Simulation summary

| Crystal | Space group | System | Functional | Remark | Formation energy [eV] |
|---|---|---|---|---|---|
| triclinic NaBH₈O₇ | #2 | neutral missing oxygen atom (VO) (site 5 of 7), 34-atom cell, from the pure elements | DFT (LDA) | doubtful: it includes the strain energy of another functional's geometry | 4.20 |
| rhombohedral SnSb₂S₂Te₂ | #160 | neutral antimony antisite on the tellurium site (SbTe) (3-fold site), 28-atom cell, from the pure elements | PET-MAD-S 1.6 (machine-learned potential) | doubtful: it includes the strain energy of another functional's geometry | 0.08 |